Simulation summary

fluorinated α-Al2O3(0001) with 15.3 F/nm², ligand transfer F* + AlCl(CH3)2 → CH3* + AlFCl(CH3), which hands CH3 to a top Al atom (originally bonded to 3 O and 3 F; already with 1 CH3 in place of as many F), surface area of 1.37 nm² per cell by r2SCAN+rVV10 (remark: not checked against measurements) -> binding energy of the reactant on the surface before reaction (negative if bound) -0.46 eV, energy change of reaction at infinite separation of reactants and products, using the lowest-energy form of the surface found 1.28 eV
gaseous GaMe2(iPr-amd), name: (N,N'-diisopropylacetamidinato)dimethylgallium by ωB97M-V//ωB97X-D3(BJ) -> N(2p) character of the hole left by vertical ionisation 86 %, C(2p) character of the hole left by vertical ionisation 8 %, RMS radius of the vertically ionized orbital 1.9 Å
first transition state in the aqueous cleavage of the B-O bond of B(OH)2-OSi(OH)3 (a cluster model of borosilicate glass) by F⁻, no further explicit waters, etchant at 1 mol/L, associative path; at this point: B-F forms by B3LYP-D4/C-PCM -> B-O bond distance (bond to the leaving group) 1.397 Å, imaginary frequency magnitude 224 1/cm, B···F distance for the bond being formed 2.110 Å, bond angle between the attacking and departing groups 97 deg
bare monoclinic ZrO2(-111), ordered monolayer of the carboxylic acid C7HF5O2 (R-COOH → RCOO* + H*, R = pentafluorophenyl, H* on a surface anion), 2.25 molecules per nm², 1 per cell by rev-vdW-DF2 (remark: this kind of calculation missed its lab check) -> SAM thickness (uncoated surface's top atom to molecules' top atom, H atoms excluded) 5.1 Å
the gas-phase protolysis WHF5 + H2 → WH2F4 + HF by ωB97X-D3(BJ) -> reaction entropy ΔSr (298 K, 1 bar) 13.8 J/(mol K), ΔZPVE from reactants to products 14.0 kJ/mol
amorphous In-Zn oxide (In:Zn = 1:5), O atom (neighbours Zn at 2.08 Å (which has 4 O), In at 2.08 Å (5 O), In at 2.15 Å (4 O), In at 2.25 Å (5 O); 3.57 Å from the defect) at an O vacancy holding one H (charge 0; as H on metal; the missing O was bonded to 1 In and 3 Zn; nearest metals Zn at 1.9 Å, Zn at 2.2 Å, Zn at 2.2 Å, In at 2.7 Å and Zn at 3.1 Å) by HSE06 on r2SCAN geometries (remark: not checked against measurements; a learned potential made the glass; it may ionize in a larger cell; this form is never the stable one in HSE06) -> isotropic ¹⁷O hyperfine constant a_iso -64.7 MHz, ¹⁷O HFC tensor principal value of least magnitude -52.3 MHz, ¹⁷O hyperfine principal value (intermediate in magnitude) -52.7 MHz, largest-magnitude principal value of the ¹⁷O hyperfine tensor -89.0 MHz
free-standing (011) slab of antipolar orthorhombic (Pbca) Hf0.5Zr0.5O2 with 12 cation layers, indices defined for lattice constants 10.0, 5.2, 5.1 Å, hafnium and zirconium occupying alternate planes, nothing adsorbed by one-shot HSE06 on r2SCAN+rVV10 orbitals and geometries (remark: this method missed its lab check; the k-mesh can miss a band edge) -> ionization energy (IE) from the bulk VBM to the higher of the two faces' vacuum levels 7.67 eV, bulk-based ionization potential (IP) of the surface with lower E_vac 7.54 eV
Ir (No. 225), random distribution of W on the Ir sublattice, 12.0 defects per 100 lattice sites by r2SCAN on PBEsol geometries -> approx. Ir share of PDOS(EF) 91 %, approx. W share of PDOS(EF) 9 %
SiC (P63mc), interstitial N at the C core of the Frank partial of vacancy type, 4H polytype, Burgers vector 1/4[0001], line along ⟨11-20⟩, fault plane (0001), lowest core structure found, one defect per 12.3 Å of line by DFT-r2SCAN -> N nearest-neighbour distance at the dislocation core (q = +1) 1.38 Å, net atomic charge of N at the dislocation core from Löwdin population analysis, charge state +1 -0.68 e, lowest-energy site to core center distance (q = +1) 2.1 Å, ΔV/V (Voronoi) of its most favorable site in the clean core (q = +1) 2.9 %
otherwise adsorbate-free AlAs(110) surface, reaction H2(g) + Cl* → H* + HCl(g) (exchange with a surface group; the molecule's H atom bonds to the surface group's Cl atom, and the rest of the molecule stays on the surface) at a surface Al atom, co-adsorbed H on an adjacent As, slab supercell with 1.36 nm² surface area per side by r2SCAN+rVV10 (remark: not checked against measurements) -> pre-reaction adsorption energy, negative when bound -0.15 eV, ΔE_rxn from the separated reactants to the separated products 1.60 eV
monoclinic HfO2 (P21/c), S on O's site next to S on O's site, charge +1, spin 1/2, on the O site with 3 Hf at a mean 2.08 Å and the O site with 3 Hf at a mean 2.08 Å, about C1 symmetry, nucleus: S with 4 Hf at 2.40 to 3.08 Å and 1 S at 2.54 Å, part of the defect, 2.54 Å from the atom with the most spin by DFT-HSE06 (remark: this charge is never the stable one) -> ³³S NQCC -18.2 MHz, EFG asymmetry parameter η 0.41, net spin within the atom's Voronoi cell 0.290 electrons, l = 0 projected spin population in the atom's PAW sphere 0.020 electrons, p contribution to the site's PAW-sphere spin magnetisation 0.173 electrons, Nd↑ − Nd↓ in the atom's PAW sphere 0.011 electrons
gaseous InF3, name: indium trifluoride by binary-encounter-Bethe (BEB) theory on G0W0 levels//ωB97X-D3(BJ) (remark: not checked against measurements) -> total electron ionization cross section at 200 eV 6.97 Å², total electron ionization cross section at 500 eV 4.72 Å², total electron ionization cross section at 1000 eV 3.04 Å²
amorphous In-Ga oxide (In:Ga = 3:1), O atom (bonded to 2 In and 2 Ga; 3.42 Å from the defect) at an O vacancy (charge +2; the missing O was bonded to 3 In and 1 Ga; nearest metals In at 2.2 Å, Ga at 2.2 Å, In at 2.3 Å, In at 2.5 Å and In at 3.3 Å) by DFT-r2SCAN (remark: such values missed their lab check; a learned potential made the glass; the structure isn't a minimum in HSE06) -> ¹⁷O C_Q -1.12 MHz, EFG asymmetry parameter η 0.59
zinc-blende ZnS (F-43m), interstitial Ru by r2SCAN with HSE06 band edges (remark: a lower state may be missing) -> maximum stable charge state, q_max 2 e
amorphous gallium-zinc oxide (2:1 Ga:Zn), Ga atom (bonded to 4 O; to 5 O without the defect; 2.53 Å from the defect) at an O vacancy (charge 0; the missing O was bonded to 2 Ga and 2 Zn; nearest metals Zn at 1.6 Å, Zn at 1.6 Å, Ga at 1.9 Å, Ga at 2.5 Å and Ga at 3.5 Å) by LAK on r2SCAN geometries (remark: such values missed their lab check; a learned potential made the glass) -> ⁷¹Ga C_Q 23.7 MHz
SF6 on clean Al(111), molecular adsorbate, areal density 0.91 nm⁻² by r2SCAN+rVV10 (remark: at best metastable, as a reacted form is lower in r2SCAN+rVV10; some Bader basins are ill defined) -> Q_Bader(adsorbate), net -0.05 e